Simulation summary

- HfZrO4 in Pc, monoclinic, W substituting for Hf adjacent to a vacant Hf site (W_Hf–Va_Hf), polar orthorhombic phase, Hf and Zr in alternate (001) planes, charge -1, spin 1/2, about C1 symmetry, nucleus: Zr with 7 O at 2.01 to 2.28 Å, 2.15 Å from the atom with the most spin: DD-PBE0 on HSE06 geometries (remark: this charge is never the stable one) ⁹¹Zr quadrupole coupling constant C_Q -17.7 MHz, integrated spin magnetization in the atom's Voronoi volume -0.010 electrons
- monoclinic ZrO2, Hf substituting for Zr adjacent to Si substituting for Zr (Hf_Zr–Si_Zr), charge -1, spin 1/2, about C1 symmetry, nucleus: Zr with 7 O at 2.03 to 2.31 Å, 2.93 Å from the atom with the most spin: PBEsol on HSE06 geometries ⁹¹Zr quadrupole coupling constant C_Q -23.7 MHz, integrated spin magnetization in the atom's Voronoi volume 0.004 electrons